Simulation summary

PET-OMat-S (machine-learned potential) run on W₃Ti₂CN₄ in P3m1, no. 156 finished: volume = 10.2 Å³ per atom
r2SCAN meta-GGA run on CuAgHf₄ in P4/mmm, no. 123 finished: density = 12.57 g/cm³, mean distance to the nearest neighbour = 2.918 Å, lattice constant a = 3.181 Å, lattice constant c = 11.56 Å, mean distance from the Ag site to its 12 nearest neighbours = 3.061 Å
HSEsol run on HfCu3Se4 in P-43m finished: density of states within about 0.4 eV of the Fermi level = 0.622 states/eV per atom
DFT (PBEsol) run on tetragonal scheelite BiVO4 in I41/a, +1% biaxial strain in the (001) plane finished: calculated band gap = 2.09 eV